Calculated properties

CuAl2-type Cr2B by vdW-DF3-opt2 -> electronic DOS in a window of about ±0.2 eV centered on the Fermi energy 0.866 states/eV per atom
SrLi2Pt (Cmcm) by DFT-PBEsol -> ΔEf -0.42 eV per atom
W2MoSiC4 (P3m1), P3m1 configuration, 40% heteroatomic pairs by LAK (remark: doubtful: it includes the strain energy of another functional's geometry) -> relative energy vs. the P3m1 ordering with 20% heteroatomic pairs 4.416 meV/atom
CuAu-I-type MnNi by AM05 -> electronic DOS in a window of about ±0.4 eV centered on the Fermi energy 1.011 states/eV per atom, maximum local spin moment 2.981 μ_B
Rh7In (Fm-3m) by hybrid DFT (HSE06) -> compression modulus 256 GPa
PtNi3Si4 (Cmc2_1) by DFT (r2SCAN) -> unit cell dimension a 6.771 Å, unit cell dimension b 11.44 Å, lattice constant c 5.269 Å, mass density 7.867 g/cm3, mean distance to the closest neighbouring atom 2.302 Å, shortest bond length from Pt to its first coordination sphere 2.372 Å
Li2EuGeS4 (I-42m), biaxially strained by -0.75% in the (100) plane by DFT-PBEsol -> volume 19.4 A^3/atom
C6H3Cl3 (C2/c), under an applied pressure of 3 GPa by HSE06+D3 -> calculated smallest direct gap 4.337 eV, harmonic mean of the directional hole effective masses 1.465 m0
AuSn (P6/mmm) by DFT (r2SCAN) -> mass density 10.79 g/cm3, mean distance to the closest neighbouring atom 2.886 Å, unit cell dimension a 6.145 Å, lattice constant c 4.457 Å, mean Au-site bond distance (CN = 10) 2.983 Å; vs measured: AuSn (NiAs type, P63/mmc): density = 11.6 g/cm³
BaTaO3 (Pm-3m) by DFT (r2SCAN) -> calculated bandgap 0.00 eV
PdAu2F5 (C2/m), uniaxial [100] strain of +1% by rev-vdW-DF2 (remark: doubtful) -> electronic DOS in a window of about ±0.2 eV centered on the Fermi energy 0.408 states/eV per atom
In4Al2N3As3 (P3m1) by PET-MAD-S 1.6 (machine-learned potential) -> shear modulus (VRH average) 30.64 GPa, Young's modulus (Voigt–Reuss–Hill average) 82.35 GPa, stiffness matrix element C11 118.0 GPa, stiffness matrix element C12 67.22 GPa, stiffness matrix element C13 64.23 GPa, stiffness matrix element C33 173.6 GPa